Crystal & Symmetry & System & Method & Remark & Result \\
\hline
NH2/H-terminated GaN(10-10) (NH2 on every top Ga, H on every top N) with 6.1 HCl nm⁻² adsorbed & - & reaction HCl(g) → HCl(surface, split or whole), simulation cell with a 0.99 nm² cross-section parallel to the surface & HSE06//r²SCAN+rVV10 & not checked against measurements & mean reaction energy (from zero up to this coverage) -1.25 eV; mean reaction energy (from 4.1 per nm² up to this coverage) -0.89 eV \\
the reaction CH3NH2* → CH3* + NH2* on Al-terminated Ni2Al3(10-11) & - & - & RPBE//rev-vdW-DF2 & not checked against measurements & reaction energy (each species adsorbed separately) -1.55 eV \\
V2N & No. 162 & carbon trapped by the nitrogen vacancy, the lowest of the inequivalent N sites, C coordinated by 6 V, vacancy formation included, C supplied by CH4 releasing H2, removed N to the pure element & r2SCAN meta-GGA & not checked against measurements & solution energy (without zero-point energy) 2.66 eV; solution energy (with zero-point energy) 2.12 eV \\
Mo3Al & Pm-3n & free-standing 1.42 nm thick (100) film, 11 atomic layers, both faces Al/Mo-terminated, 300 K, current along the more conductive in-plane <100> axis & PBEsol on rescaled r²SCAN geometries & not checked against measurements & ballistic conductance per width 9.51 G₀/nm; ballistic conductance per cross-sectional area 0.521 ×10¹⁵ S/m²; ratio to the bulk's ballistic conductance per area 0.936; ratio to the bulk's conductivity (at the same constant relaxation time) 0.697 \\
Si2CN4 & No. 41 & vanadium-for-carbon substitution & DD-RSH-CAM & less sure for a partly filled d or f shell; this method missed its lab check & transition level above valence band (+1/0) 2.31 eV; transition level below conduction band (+1/0) 5.14 eV \\
atomic I adsorbed on Co/Si-terminated CoSi(100) precovered with 2.6 acac per nm² & - & 1.56 nm² cell, acac: acetylacetonate & rev-vdW-DF2 & the layer rearranges into a higher form than its reference, and a lower one may exist & shortest bond from adsorbate I to surface Co 2.59 Å; shortest bond from adsorbate I to surface Si 3.11 Å \\
amorphous indium gallium zinc oxide (In:Ga:Zn = 2:1:2 in atomic ratio) with interstitial oxygen & - & - & HISS & a learned potential made the glass; not checked against measurements; it may sooner change its charge at most sites; a lower hop is often missed & standard deviation over sites of the lowest single-hop barrier (charge 0, the O-O bond passes to another pair of O) 0.27 eV \\
Cu(acac)2* → Cu(CH3C(O)CHC(CH2)O)(acac)* + H* step on Al-terminated θ-CuAl2(001) with 5.5 CH3 per 100 Å² preadsorbed & - & 1.83 nm² cell, acac: acetylacetonate & r²SCAN+rVV10//rev-vdW-DF2 & the same calculation in rev-vdW-DF2 missed its lab check on clean surfaces' barriers; the surface itself rearranges; the layer rearranges into a higher form than its reference, and a lower one may exist; any barrier to entering the layer is left out & energy of the transition state relative to the gas-phase reactant -2.63 eV \\
added sulfur atom in amorphous Ti35Si22N43 & - & in one cell, at the most stable site, with nearby atoms Ti 2.44, Ti 2.48, Ti 2.51, Ti 2.56, N 2.72, Ti 2.77 Å away, without zero-point energy & PBEsol on rescaled r²SCAN geometries & not checked against measurements; the glass itself settled at a site, which makes this unsure; a most stable site has a host atom moved to another place, and a lower one may have been missed; a learned potential made the glass & solution energy at the most stable site (per atom, from triplet S2 gas) -2.24 eV \\
SiGe (F-43m) with Be on 1.56% of the Ge sites (3.7×10²⁰ cm⁻³) & - & ordered alloy, periodic array of neutral dopants, at the undoped r2SCAN lattice, no spin-orbit coupling & LAK on r²SCAN geometries & not checked against measurements & shift on doping of the lowest level into which the valence band edge splits -0.512 eV; spectral weight of the lowest level into which the valence band edge splits 7 %; shift on doping of the second-lowest level into which the valence band edge splits 0.121 eV; spectral weight of the second-lowest level into which the valence band edge splits 92 % \\
CH3NCH2 on Al-terminated ZrAl3(110) with the ZrAl₃-type (D0₂₃) structure & - & - & detailed balance with unit sticking on optB88-vdW//rev-vdW-DF2 & the same calculation in rev-vdW-DF2 missed its lab check on binding energies & log10 of the desorption rate constant in s⁻¹ (200 °C) 1.2; log10 of the desorption rate constant in s⁻¹ (300 °C) 4.1; log10 of the desorption rate constant in s⁻¹ (400 °C) 6.2 \\
gaseous Rh(iPr-amd)(C2H4) & - & name: (N,N'-diisopropylacetamidinato)(ethylene)rhodium & binary-encounter-Bethe (BEB) theory on Hartree-Fock orbitals with an ωB97M-V threshold & not checked against measurements & electron-impact ionization rate coefficient (Maxwellian electrons, kT = 2 eV) 1.5e-15 m³/s; electron-impact ionization rate coefficient (Maxwellian electrons, kT = 3 eV) 8.8e-15 m³/s; electron-impact ionization rate coefficient (Maxwellian electrons, kT = 5 eV) 4.9e-14 m³/s; electron-impact ionization rate coefficient (Maxwellian electrons, kT = 10 eV) 2.5e-13 m³/s \\
non-crystalline In–Ga–Zn oxide with [In]:[Ga]:[Zn] = 1:3:2 & - & H atom (neighbours Ga at 1.67 Å (which has 3 O), Ga at 1.74 Å (3 O); nearest O at 2.77 and 2.81 Å) at an O vacancy holding one H (charge +1; as H on metal; the missing O was bonded to 3 Ga; nearest metals Ga at 1.8 Å, Ga at 1.8 Å, Ga at 3.3 Å, Ga at 3.4 Å and Ga at 3.4 Å) & HSE06 on r²SCAN geometries & such values missed their lab check, which had only other elements; a learned potential made the glass & quadrupole coupling C_Q of ²H 0.091 MHz; field-gradient asymmetry η 0.13 \\
Al4Ca & No. 139 & vacancy-oxygen pair (V_{Al}–O_{i}), vacancy on the 4e Al site, in a hole beside the vacant site & RPBE & not checked against measurements & formation energy relative to that of O's most stable site (extreme Al-rich limit, where a native defect costs no energy) 0.40 eV; formation energy relative to that of O's most stable site (extreme Ca-rich limit, where a native defect costs no energy) 0.05 eV; formation energy relative to that of O's most stable site (chemical potentials midway between their two extremes) 0.08 eV \\
Ga2O3 in the amorphous state & - & O atom (bonded to 3 Ga; 3.64 Å from the defect) at interstitial H (charge +1; as a hydroxyl; nearest metals Ga at 2.4 Å, Ga at 2.5 Å, Ga at 2.5 Å, Ga at 2.6 Å and Ga at 3.0 Å) & HSE06 on r²SCAN geometries & such values missed their lab check; a learned potential made the glass & quadrupole coupling C_Q of ¹⁷O 5.52 MHz \\
SiC & P63mc & Mg on Si's site at the C core of the basal 30° Shockley partial, 4H polytype, Burgers vector 1/3⟨1-100⟩, line along ⟨11-20⟩, glide plane (0001), core structure: glide set, with its core atoms paired along the line, one defect per 12.3 Å of line & HSE06 on r²SCAN geometries & not checked against measurements & most stable charge state (at the core, Fermi level at mid-gap) -1 e; most stable charge state (in the bulk, Fermi level at mid-gap) -2 e; transition level above the bulk valence band (0/-1, at the core) 0.88 eV; transition level above the bulk valence band (-1/-2, at the core) 1.84 eV; transition level above the bulk valence band (+1/0, in the bulk) 0.32 eV; transition level above the bulk valence band (0/-1, in the bulk) 0.68 eV \\